Relaxed structures from a DFT study of As on Al's site at the intrinsic stacking fault on (111) in AlN (F-43m)

They can include metastable forms, forms that only their symmetry keeps from distorting, and reference structures, such as a clean host or a free molecule. Many lattices were held, and may come from another functional. Learned potentials proposed many of the starting structures, and made any amorphous part.

A periodic cell with the fault and a point defect at one site (131 Al, 1 As and 132 N atoms), relaxed in r2SCAN:
264
Lattice="9.2651 -5.3492 0 0 10.6984 0 0 0 27.6933" pbc="T T T"
Al 4.63 -2.673 0.018
Al 7.71 -2.648 0.016
As -0.001 0.004 0.028
Al 3.118 -0.004 0.016
Al 6.177 0.001 0.02
Al 1.555 2.701 0.016
Al 4.636 2.677 0.018
Al 7.704 2.653 0.017
Al 0.001 5.346 0.018
Al 3.089 5.35 0.019
Al 6.148 5.345 0.016
Al 1.563 8.002 0.017
N 4.638 -2.678 1.912
N 7.731 -2.678 1.912
N 3.083 -0.006 1.912
N 6.178 0 1.914
N 1.536 2.671 1.912
N 4.629 2.671 1.912
N 7.72 2.683 1.912
N 3.089 5.349 1.914
N 6.184 5.343 1.912
N 0.001 5.355 1.912
N 1.547 8.032 1.912
N 0.002 10.696 2.338
Al 6.186 -3.571 2.546
Al 4.635 -0.895 2.547
Al 7.725 -0.89 2.547
Al 3.081 1.778 2.546
Al 6.174 1.784 2.547
Al 1.542 4.46 2.547
Al 4.632 4.454 2.547
Al 0.001 7.142 2.546
Al 3.093 7.133 2.547
Al 1.56 -0.9 2.632
Al 0.001 1.798 2.631
Al 7.708 4.449 2.632
N 6.185 -3.571 4.44
N 4.642 -0.899 4.441
N 7.724 -0.882 4.441
N 3.082 1.778 4.439
N 6.168 1.78 4.441
N 1.543 4.468 4.441
N 4.626 4.451 4.441
N 0.001 7.141 4.44
N 3.099 7.129 4.441
N 1.583 -0.913 4.522
N 0.001 1.826 4.521
N 7.684 4.436 4.522
Al 7.727 -4.461 5.093
Al 3.114 -1.797 5.102
Al 6.187 -1.786 5.068
Al 1.541 0.889 5.093
Al 4.627 0.885 5.068
Al 7.72 0.901 5.068
Al 0.001 3.594 5.102
Al 3.08 3.563 5.068
Al 6.154 3.552 5.102
Al 4.641 6.234 5.068
Al 1.548 6.25 5.068
Al 0.001 8.921 5.093
N 7.721 -4.457 6.987
N 3.105 -1.792 6.99
N 6.184 -1.785 6.963
N 1.547 0.892 6.987
N 4.629 0.887 6.963
N 7.721 0.897 6.963
N 0.001 3.584 6.989
N 3.084 3.565 6.963
N 6.162 3.557 6.99
N 1.547 6.246 6.963
N 4.638 6.236 6.963
N 0.001 8.914 6.987
Al 4.646 -2.682 7.6
Al 7.726 -2.672 7.6
Al 0.001 0 7.606
Al 3.09 -0.005 7.6
Al 6.178 0 7.587
Al 1.541 2.677 7.6
Al 4.621 2.668 7.6
Al 7.718 2.677 7.6
Al 3.089 5.349 7.587
Al 6.177 5.344 7.601
Al 0.001 5.363 7.6
Al 1.55 8.026 7.6
N 4.64 -2.678 9.492
N 7.723 -2.673 9.493
N 0.001 0 9.499
N 3.091 -0.002 9.493
N 6.178 0 9.483
N 1.544 2.677 9.493
N 4.627 2.671 9.492
N 7.72 2.674 9.494
N 3.089 5.349 9.482
N 6.176 5.347 9.494
N 0.001 5.356 9.492
N 1.547 8.024 9.493
Al 6.181 -3.568 10.117
Al 1.546 -0.892 10.117
Al 4.636 -0.893 10.112
Al 7.722 -0.889 10.112
Al 0.001 1.784 10.117
Al 3.086 1.781 10.117
Al 6.175 1.782 10.112
Al 1.545 4.461 10.112
Al 4.631 4.456 10.112
Al 7.721 4.457 10.117
Al 0.001 7.136 10.117
Al 3.092 7.131 10.112
N 6.179 -3.567 12.008
N 1.546 -0.892 12.009
N 4.635 -0.892 12.005
N 7.722 -0.89 12.005
N 0.001 1.784 12.009
N 3.088 1.782 12.008
N 6.176 1.782 12.005
N 1.545 4.459 12.005
N 4.632 4.457 12.005
N 7.721 4.457 12.009
N 0.001 7.134 12.008
N 3.09 7.132 12.005
Al 7.722 -4.458 12.631
Al 3.09 -1.784 12.629
Al 6.178 -1.783 12.629
Al 1.544 0.891 12.631
Al 4.633 0.891 12.629
Al 7.721 0.892 12.629
Al 0.001 3.568 12.629
Al 3.088 3.566 12.629
Al 6.176 3.566 12.629
Al 1.545 6.242 12.629
Al 4.634 6.24 12.629
Al 0.001 8.916 12.631
N 7.721 -4.458 14.512
N 3.089 -1.783 14.511
N 6.177 -1.783 14.511
N 1.545 0.892 14.512
N 4.633 0.891 14.511
N 7.721 0.892 14.511
N 0 3.567 14.511
N 3.089 3.566 14.511
N 6.177 3.566 14.511
N 1.545 6.241 14.511
N 4.633 6.24 14.511
N 0 8.915 14.512
Al 6.177 -3.566 15.124
Al 1.545 -0.892 15.124
Al 4.633 -0.892 15.124
Al 7.721 -0.891 15.124
Al 0 1.783 15.124
Al 3.089 1.783 15.124
Al 6.177 1.783 15.124
Al 1.545 4.458 15.124
Al 4.633 4.458 15.124
Al 7.721 4.457 15.124
Al 0 7.132 15.124
Al 3.089 7.132 15.124
N 6.176 -3.566 17.007
N 1.544 -0.891 17.006
N 4.632 -0.891 17.007
N 7.72 -0.892 17.007
N 0 1.783 17.006
N 3.089 1.783 17.007
N 6.177 1.783 17.007
N 1.544 4.457 17.007
N 4.633 4.458 17.007
N 7.721 4.458 17.006
N 0 7.131 17.007
N 3.088 7.132 17.007
Al 7.72 -4.458 17.618
Al 3.088 -1.783 17.618
Al 6.176 -1.783 17.62
Al 1.544 0.892 17.618
Al 4.633 0.892 17.62
Al 7.721 0.891 17.62
Al 0 3.565 17.618
Al 3.089 3.567 17.62
Al 6.177 3.566 17.618
Al 1.544 6.24 17.62
Al 4.632 6.241 17.62
Al 0 8.915 17.618
N 7.72 -4.457 19.509
N 3.086 -1.782 19.509
N 6.174 -1.782 19.513
N 1.545 0.892 19.509
N 4.634 0.893 19.513
N 7.721 0.889 19.513
N 0 3.564 19.509
N 3.09 3.567 19.513
N 6.179 3.567 19.509
N 1.544 6.239 19.513
N 4.63 6.242 19.513
N 0 8.914 19.51
Al 4.628 -2.672 20.134
Al 7.719 -2.674 20.132
Al 0 0 20.129
Al 3.089 0.001 20.132
Al 6.176 0 20.139
Al 1.545 2.675 20.132
Al 4.636 2.677 20.133
Al 7.721 2.673 20.132
Al 0 5.345 20.134
Al 3.088 5.349 20.139
Al 6.175 5.35 20.132
Al 1.544 8.022 20.132
N 4.623 -2.669 22.024
N 7.717 -2.674 22.023
N 0 0 22.02
N 3.09 0.003 22.023
N 6.177 0 22.034
N 1.547 2.675 22.023
N 4.642 2.681 22.024
N 7.723 2.672 22.023
N 0 5.338 22.025
N 3.088 5.349 22.034
N 6.175 5.352 22.023
N 1.542 8.021 22.023
Al 6.165 -3.559 22.637
Al 1.547 -0.893 22.636
Al 0 1.786 22.636
Al 3.099 1.79 22.638
Al 7.718 4.457 22.636
Al 0 7.12 22.638
Al 4.63 -0.888 22.657
Al 7.72 -0.895 22.657
Al 6.18 1.784 22.657
Al 1.545 4.454 22.657
Al 4.635 4.461 22.657
Al 3.085 7.133 22.657
N 6.156 -3.553 24.522
N 1.545 -0.892 24.529
N 0 1.784 24.529
N 3.11 1.796 24.523
N 7.72 4.457 24.529
N 0 7.109 24.524
N 4.628 -0.886 24.554
N 7.719 -0.898 24.554
N 6.184 1.785 24.554
N 1.546 4.451 24.554
N 4.638 4.463 24.554
N 3.082 7.135 24.554
Al 7.702 -4.446 25.109
Al 1.564 0.903 25.11
Al 0 8.895 25.111
Al 3.084 -1.78 25.178
Al 6.17 -1.781 25.179
Al 4.637 0.897 25.179
Al 7.723 0.886 25.179
Al 0 3.562 25.178
Al 3.095 3.568 25.179
Al 6.181 3.569 25.178
Al 1.542 6.235 25.179
Al 4.628 6.246 25.179
N 7.616 -4.397 26.976
N 1.648 0.951 26.978
N 0.001 8.8 26.981
N 3.084 -1.78 27.076
N 6.165 -1.774 27.077
N 4.646 0.898 27.077
N 7.721 0.878 27.078
N 0 3.561 27.076
N 3.101 3.575 27.077
N 6.182 3.569 27.076
N 1.546 6.227 27.078
N 4.619 6.247 27.077

A periodic cell with the fault and a point defect at one site (131 Al, 1 As and 132 N atoms), relaxed in r2SCAN:
264
Lattice="9.2651 -5.3492 0 0 10.6984 0 0 0 27.6933" pbc="T T T"
Al 4.644 -2.681 0.016
Al 7.774 -2.694 0.042
Al 3.074 0 0.012
Al 6.175 -0.034 0.016
Al 7.667 2.62 0.005
Al 1.565 2.748 0.004
Al 4.627 2.667 0.014
Al 6.22 5.313 0.042
Al 0.004 5.357 0.014
Al 3.117 5.367 0.016
Al 1.538 8.036 0.013
As 0.296 10.526 0.133
N 4.613 -2.663 1.911
N 7.7 -2.65 1.923
N 3.067 0.023 1.913
N 6.155 0.006 1.911
N 9.248 0.014 1.91
N 1.521 2.69 1.907
N 4.612 2.683 1.91
N 7.695 2.687 1.907
N 3.072 5.364 1.911
N 6.145 5.355 1.923
N 1.513 8.031 1.913
N 9.151 -5.284 2.127
Al 6.159 -3.556 2.544
Al 1.512 -0.873 2.532
Al 4.608 -0.879 2.54
Al 7.7 -0.87 2.543
Al 3.067 1.797 2.543
Al 6.15 1.787 2.542
Al 9.241 1.795 2.543
Al 1.527 4.478 2.541
Al 4.603 4.464 2.543
Al 3.065 7.147 2.54
Al 9.23 -3.503 2.6
Al 7.648 4.456 2.6
N 6.162 -3.558 4.436
N 1.528 -0.882 4.44
N 4.614 -0.884 4.434
N 7.704 -0.875 4.438
N 3.067 1.794 4.436
N 6.153 1.79 4.436
N 9.245 1.796 4.436
N 1.527 4.475 4.436
N 4.609 4.464 4.438
N 3.072 7.144 4.434
N 9.251 -3.53 4.481
N 7.682 4.451 4.481
Al 7.706 -4.449 5.072
Al 3.07 -1.772 5.064
Al 6.161 -1.773 5.062
Al 9.249 -1.754 5.083
Al 1.526 0.902 5.071
Al 4.611 0.898 5.062
Al 7.701 0.907 5.065
Al 3.066 3.575 5.065
Al 6.144 3.566 5.083
Al 9.247 3.577 5.071
Al 4.616 6.25 5.062
Al 1.527 6.257 5.062
N 7.706 -4.449 6.966
N 3.076 -1.776 6.958
N 6.164 -1.774 6.955
N 9.251 -1.765 6.971
N 1.531 0.899 6.965
N 4.617 0.898 6.957
N 7.706 0.903 6.959
N 3.071 3.573 6.959
N 6.154 3.57 6.971
N 9.252 3.574 6.965
N 4.619 6.248 6.956
N 1.531 6.252 6.957
Al 9.252 -5.341 7.589
Al 4.621 -2.667 7.582
Al 7.708 -2.665 7.587
Al 3.075 0.006 7.586
Al 6.164 0.008 7.583
Al 9.252 0.015 7.59
Al 1.529 2.683 7.588
Al 4.613 2.679 7.59
Al 7.706 2.685 7.588
Al 3.075 5.357 7.583
Al 6.162 5.356 7.587
Al 1.533 8.033 7.586
N 9.256 -5.343 9.482
N 4.624 -2.669 9.476
N 7.711 -2.668 9.481
N 3.08 0.005 9.48
N 6.168 0.006 9.477
N 9.256 0.01 9.482
N 1.534 2.68 9.481
N 4.621 2.679 9.482
N 7.712 2.681 9.481
N 3.079 5.355 9.477
N 6.166 5.355 9.481
N 1.536 8.03 9.48
Al 6.168 -3.56 10.105
Al 9.256 -3.56 10.107
Al 1.536 -0.886 10.106
Al 4.625 -0.886 10.104
Al 7.713 -0.885 10.105
Al 3.078 1.787 10.107
Al 6.168 1.789 10.105
Al 9.257 1.791 10.107
Al 1.536 4.464 10.105
Al 4.623 4.463 10.105
Al 7.712 4.464 10.107
Al 3.081 7.138 10.104
N 6.172 -3.563 11.998
N 9.26 -3.563 12
N 1.54 -0.888 11.999
N 4.629 -0.888 11.997
N 7.717 -0.887 11.998
N 3.084 1.786 12
N 6.172 1.786 11.998
N 9.261 1.788 12
N 1.54 4.462 11.998
N 4.628 4.461 11.998
N 7.716 4.461 12
N 3.084 7.136 11.997
Al 7.717 -4.454 12.624
Al 3.085 -1.78 12.624
Al 6.173 -1.78 12.624
Al 9.261 -1.78 12.624
Al 1.54 0.894 12.625
Al 4.629 0.894 12.624
Al 7.717 0.895 12.624
Al 3.084 3.569 12.624
Al 6.173 3.569 12.624
Al 9.261 3.57 12.625
Al 1.541 6.244 12.624
Al 4.629 6.244 12.624
N 7.721 -4.457 14.507
N 3.09 -1.783 14.507
N 6.178 -1.783 14.507
N 1.545 0.891 14.507
N 4.634 0.892 14.507
N 7.722 0.892 14.507
N 0.001 3.567 14.507
N 3.089 3.567 14.507
N 6.178 3.567 14.507
N 1.546 6.241 14.507
N 4.633 6.241 14.507
N 0.001 8.916 14.508
Al 6.178 -3.566 15.123
Al 1.547 -0.892 15.123
Al 4.634 -0.891 15.123
Al 7.722 -0.892 15.122
Al 0.001 1.783 15.122
Al 3.09 1.783 15.122
Al 6.178 1.783 15.122
Al 1.546 4.458 15.122
Al 4.634 4.458 15.122
Al 7.723 4.458 15.122
Al 0.002 7.132 15.122
Al 3.09 7.132 15.123
N 6.183 -3.569 17.007
N 1.552 -0.895 17.006
N 4.639 -0.894 17.006
N 7.726 -0.895 17.006
N 0.007 1.779 17.004
N 3.095 1.781 17.005
N 6.183 1.781 17.005
N 1.55 4.454 17.005
N 4.639 4.456 17.006
N 7.728 4.455 17.004
N 0.006 7.129 17.005
N 3.095 7.129 17.006
Al 7.728 -4.461 17.62
Al 3.097 -1.787 17.623
Al 6.183 -1.786 17.623
Al 1.552 0.888 17.619
Al 4.64 0.889 17.62
Al 7.727 0.888 17.62
Al 0.006 3.561 17.619
Al 3.095 3.564 17.62
Al 6.185 3.564 17.619
Al 1.551 6.237 17.62
Al 4.639 6.238 17.623
Al 0.008 8.912 17.619
N 7.733 -4.464 19.513
N 3.103 -1.791 19.516
N 6.187 -1.789 19.516
N 1.558 0.884 19.512
N 4.646 0.887 19.513
N 7.732 0.884 19.512
N 0.011 3.556 19.51
N 3.101 3.561 19.512
N 6.192 3.563 19.51
N 1.555 6.233 19.513
N 4.643 6.236 19.516
N 0.014 8.908 19.512
Al 4.647 -2.682 20.148
Al 7.731 -2.682 20.138
Al 0.014 -0.007 20.134
Al 3.104 -0.008 20.137
Al 6.189 -0.006 20.141
Al 1.557 2.668 20.134
Al 4.649 2.671 20.133
Al 7.734 2.667 20.134
Al 0.011 5.337 20.133
Al 3.1 5.342 20.141
Al 6.188 5.345 20.138
Al 1.559 8.015 20.137
N 4.656 -2.688 22.047
N 7.734 -2.685 22.03
N 0.018 -0.01 22.026
N 3.11 -0.012 22.03
N 6.194 -0.008 22.035
N 1.564 2.663 22.026
N 4.66 2.672 22.022
N 7.741 2.663 22.026
N 0.016 5.327 22.022
N 3.104 5.339 22.035
N 6.192 5.343 22.03
N 1.565 8.011 22.03
Al 1.564 -0.903 22.648
Al 0.014 1.776 22.643
Al 3.12 1.779 22.638
Al 7.734 4.449 22.643
Al 0.02 7.107 22.638
Al 6.203 -3.581 22.677
Al 4.654 -0.902 22.666
Al 7.737 -0.903 22.659
Al 6.197 1.775 22.659
Al 1.561 4.444 22.659
Al 4.651 4.45 22.659
Al 3.108 7.119 22.666
N 1.556 -0.899 24.548
N 0.019 1.78 24.532
N 3.139 1.783 24.518
N 7.733 4.443 24.532
N 0.025 7.089 24.519
N 6.228 -3.596 24.587
N 4.658 -0.909 24.562
N 7.738 -0.908 24.552
N 6.202 1.773 24.554
N 1.566 4.441 24.554
N 4.655 4.451 24.552
N 3.116 7.118 24.562
Al 1.582 0.915 25.108
Al 9.263 3.522 25.109
Al 7.789 -4.497 25.19
Al 3.106 -1.793 25.18
Al 6.205 -1.805 25.192
Al 4.657 0.88 25.182
Al 7.74 0.874 25.181
Al 0.019 3.557 25.18
Al 3.113 3.557 25.181
Al 6.194 3.554 25.18
Al 1.567 6.225 25.182
Al 4.665 6.227 25.192
N 1.648 1.054 26.953
N 9.176 3.396 26.955
N 7.885 -4.553 27.145
N 3.096 -1.788 27.069
N 6.209 -1.83 27.088
N 7.708 0.848 27.077
N 4.642 0.876 27.08
N 0.006 3.58 27.076
N 3.12 3.599 27.077
N 6.168 3.554 27.076
N 1.562 6.24 27.08
N 4.689 6.236 27.088
